MACE-MPA-0 (machine-learned potential) predicts that BaPdSnSi$_{2}$ (I4mm) ([001], [110] shear strain component = +3%) has a lowest optical-branch frequency at the BZ center (negative for an imaginary mode) of 80.29 cm⁻¹.
HSE06 predicts that KIn$_{2}$ClBr$_{2}$ (I4/mmm) has an electron band mass of 0.34 m_0.
PET-MAD-S 1.6 (machine-learned potential) gives KTlSeS (Ima2) (+0.75% uniaxial strain along [010]) a volume of 28.2 Å3/atom.
r²SCAN+D3(BJ) predicts that Mg8Cu2AlZn (P422) (-1% uniaxial strain along [001]) has an electronic density of states near the Fermi level (within about 0.4 eV) of 0.338 states/eV per atom.
TM predicts that Hf$_{3}$AgCu$_{2}$ (P4/mmm) has a heat of formation of -0.01 eV per atom.
PBEsol predicts that Ca2Pt3Si (R-3m) has a lowest optical-branch frequency at the BZ center (negative for an imaginary mode) of 78.01 cm⁻¹, a phonon-limited basal-plane resistivity at 300 K of 28.93 μΩ cm, a phonon-induced electrical resistivity in the c direction at 300 K of 13.18 μΩ cm, an EPC constant λ of 0.449 and an electronic mean free path at T = 300 K of 7.249 nm.
PBEsol+U predicts that BaAg$_{2}$TiF$_{8}$ (P2/m) ((100)-plane biaxial strain: +1.5%) has a strain energy per atom of 1.961 meV per atom and an average of the two in-plane principal stresses (tension taken as positive) of 1.337 GPa.
HSE06 gives FePt$_{4}$ (C2/m) a net magnetization of 1.02 μB per atom.
r²SCAN predicts that Nb$_{5}$Mo (Cmmm) (uniaxially strained by -3.6% along [010]) (remark: without LO-TO splitting) has a highest Γ-point phonon frequency of 237 cm⁻¹.
SevenNet-0 (machine-learned potential) gives Pb4Cd2Se3S3 (C2) a highest Γ-point phonon frequency of the simulation cell of 202.7 cm⁻¹.
HSE06 predicts that YGe$_{3}$ (Pm$\bar{3}$m) has a volume of 19.9 Å3/atom.
r²SCAN gives PbSe$_{2}$O$_{6}$ (P2$_{1}$/c) a highest Γ-point phonon frequency of the simulation cell of 833.9 cm⁻¹.
LDA gives Ba3Ca (P4/mmm) a heat of formation of 0.02 eV per atom.
PBEsol predicts that L12 PtNi3 (Pm-3m) (+1% biaxial strain in the (001) plane) has an electronic density of states near the Fermi level (within about 0.2 eV) of 1.613 states/eV per atom, an average v$_{F}$ of 2.573 10⁵ m/s, a spin polarization P close to the Fermi level of -63.48 %, a maximum atom-resolved spin moment of 0.727 Bohr magnetons, a strain energy per atom of 2.119 meV per atom and an average of the two in-plane principal stresses (tension taken as positive) of 2.813 GPa.
PET-OMat-S (machine-learned potential) gives HfAu$_{4}$ (I4/m) (uniaxially strained by +1% along [001]) a lowest optical-branch frequency at the BZ center (negative for an imaginary mode) of 68.60 cm⁻¹.
vdW-DF-C09 predicts that CuSiSO$_{2}$ (Pmc2$_{1}$) (1 GPa) has an electronic density of states near the Fermi level (within about 0.2 eV) of 0.447 states/eV per atom.
PBEsol gives SrAl$_{2}$P$_{2}$ (P6$_{3}$/mmc) (remark: doubtful: the gap is so narrow that the bands may be crossed or inverted) a theoretical direct gap E$_{g}$,dir of 1.353 eV.
EAM (force field) predicts that Pt$_{2}$Pd$_{3}$ (I4/mmm) has a G$_{VRH}$ of 62.20 GPa, a VRH Young's modulus of 172.5 GPa, an elastic constant C$_{11}$ of 355.8 GPa, an elastic constant C$_{12}$ of 184.7 GPa, an elastic constant C$_{13}$ of 225.1 GPa and an elastic constant C$_{33}$ of 299.0 GPa.
PBEsol predicts that FrScSe$_{2}$ (R$\bar{3}$m) has a Θ$_{D}$ (elastic) of 220.4 K.
r²SCAN predicts that InGa$_{5}$Sb$_{6}$ (Pmm2) has a crystallographic density D$_{x}$ of 5.540 g/cm^3, an average distance from each atom to its closest neighbor of 2.668 angstrom, an a-axis lattice constant of 4.387 angstrom, a b-axis length of 13.18 angstrom, a unit-cell parameter c of 6.189 angstrom and an average distance from the Sb site to its 4 nearest neighbors of 2.687 angstrom.
PET-OMat-S (machine-learned potential) predicts that monoclinic Ga2S3 (Cc) (-0.5% uniaxial strain along [010]) has a lowest optical-branch frequency at the BZ center (negative for an imaginary mode) of 75.56 cm⁻¹.
WC predicts that Ti3MoSi2Ge2 (Pmm2) has an electronic density of states near the Fermi level (within about 0.2 eV) of 0.547 states/eV per atom.
EAM (force field) predicts that Ti8Mo2NiPt (I4/mmm) (-1.5% biaxial strain in the (100) plane) has a volume of 16.2 Å3/atom.
PBEsol gives InGa$_{2}$Si (Pmmm) a lowest optical-branch frequency at the BZ center (negative for an imaginary mode) of 27.30 cm⁻¹.
vdW-DF3-opt1 gives MgAg$_{2}$Cu (I4/mmm) ((110)-plane biaxial strain: -1.2%) an electronic density of states near the Fermi level (within about 0.2 eV) of 0.292 states/eV per atom, an average v$_{F}$ of 12.15 10⁵ m/s, a strain energy per atom of 2.352 meV per atom and an average of the two in-plane principal stresses (tension taken as positive) of -1.741 GPa.
r²SCAN gives NbPdGe (P-6m2) a crystallographic density D$_{x}$ of 9.527 g/cm^3, an average distance from each atom to its closest neighbor of 2.630 angstrom, an a-axis lattice constant of 4.327 angstrom, a unit-cell parameter c of 2.923 angstrom and an average distance from the Nb site to its 14 nearest neighbors of 2.899 angstrom.
r²SCAN predicts that Ta$_{8}$Si$_{3}$C (P422) (remark: without LO-TO splitting) has a highest Γ-point phonon frequency of 473 cm⁻¹.
PBEsol predicts that Pb3Si4Ge (Pm) has an electronic density of states near the Fermi level (within about 0.4 eV) of 0.262 states/eV per atom, a G$_{VRH}$ of 19.40 GPa, a VRH Young's modulus of 51.79 GPa, a highest Γ-point phonon frequency of the simulation cell of 439.3 cm⁻¹, an excess enthalpy over a mechanical mixture of Pmm2 Pb$_{3}$Ge$_{5}$ and Pmm2 Pb$_{3}$Si$_{5}$ of 11.05 meV per atom and a VRH Poisson's ratio of 0.335.
PBEsol gives Rb2PdAsP (P21/m) (-1.2% biaxial strain in the (001) plane) a strain energy per atom of 0.787 meV per atom and an average of the two in-plane principal stresses (tension taken as positive) of -0.373 GPa.
r²SCAN gives 2H delafossite copper gallium oxide a G$_{VRH}$ of 66.13 GPa, a VRH Young's modulus of 176.3 GPa, an energy relative to the R$\bar{3}$m phase of -0.06 meV per atom, a VRH Poisson's ratio of 0.333 and a polycrystalline longitudinal sound velocity of 6.495 km/s.
r²SCAN gives Ga$_{5}$AlP$_{2}$As$_{4}$ (R3) a volume of 21.9 Å3/atom.
PBEsol gives La$_{2}$CoCuC (P4/mmm) an electronic density of states near the Fermi level (within about 0.2 eV) of 0.535 states/eV per atom, a G$_{VRH}$ of 40.69 GPa, a VRH Young's modulus of 107.1 GPa, an elastic constant C$_{11}$ of 181.1 GPa, an elastic constant C$_{12}$ of 46.39 GPa and an elastic constant C$_{13}$ of 33.64 GPa.